First-principles data

compound & case & method & remark & result \\
\hline
bare (110) face of tungsten & reaction HfCp(OMe)3 → C8H13HfO3* + H* (by C-H scission; HfCp(OMe)3 = (cyclopentadienyl)trimethoxohafnium) at a full inhibitor layer of butanethiol (bound by BuSH → C4H9* + S* + ½ H2; 2.7 per nm²), supercell area of 1.48 nm² & r2SCAN+rVV10 & - & C–H distance between the reacting atoms in the transition state 1.56 angstrom; H–W distance between the reacting atoms in the transition state 1.81 angstrom; C–W distance between the reacting atoms in the transition state 2.53 angstrom \\
bare (0001) face of ruthenium & reaction Hf(OtBu)4 → C16H35HfO4* + H* (by C-H scission; Hf(OtBu)4 = tetrakis(tert-butoxo)hafnium) at a full inhibitor layer of trimethoxy(propyl)silane (bound by Si(nPr)(OMe)3 → SiC6H15O3* + ½ H2; 1.9 per nm²), less one molecule per cell,, supercell area of 1.57 nm² & r2SCAN+rVV10 & - & C–H distance between the reacting atoms in the transition state 1.56 angstrom; H–Ru distance between the reacting atoms in the transition state 1.70 angstrom; C–Ru distance between the reacting atoms in the transition state 2.30 angstrom \\
bare (111) face of copper & reaction Ru(EtCp)2 → C14H17Ru* + H* (by C-H scission; Ru(EtCp)2 = bis(ethylcyclopentadienyl)ruthenium) at a full inhibitor layer of diethyl sulfide (bound by Et2S → C4H9S* + ½ H2; 2.7 per nm²), supercell area of 1.48 nm² & r2SCAN+rVV10 & an unconfirmed saddle; the inhibitors move aside, over an unknown barrier & C–H distance between the reacting atoms in the transition state 1.72 angstrom; H–Cu distance between the reacting atoms in the transition state 1.77 angstrom; C–Cu distance between the reacting atoms in the transition state 2.15 angstrom \\
bare (0001) face of cobalt & reaction Ru(tmm)(CO)3 → C7H5O3Ru* + H* (by C-H scission; Ru(tmm)(CO)3 = tricarbonyl(trimethylenemethane)ruthenium) at a full inhibitor layer of acetic acid (bound by AcOH → C2H3O2* + ½ H2; 6.8 per nm²), less one molecule per cell,, supercell area of 1.47 nm² & r2SCAN+rVV10 & an unconfirmed saddle; the inhibitors move aside, over an unknown barrier & C–H distance between the reacting atoms in the transition state 1.67 angstrom; H–Co distance between the reacting atoms in the transition state 1.54 angstrom; C–Co distance between the reacting atoms in the transition state 2.08 angstrom \\
bare (110) face of molybdenum & reaction MoCp2H2 → C10H11Mo* + H* (by C-H scission; MoCp2H2 = bis(cyclopentadienyl)dihydridomolybdenum) at a full inhibitor layer of acetylacetone (enol) (bound by Hacac → C5H7O2* + ½ H2; 3.3 per nm²), supercell area of 1.54 nm² & r2SCAN+rVV10 & - & C–H distance between the reacting atoms in the transition state 1.54 angstrom; H–Mo distance between the reacting atoms in the transition state 3.14 angstrom; C–Mo distance between the reacting atoms in the transition state 2.51 angstrom \\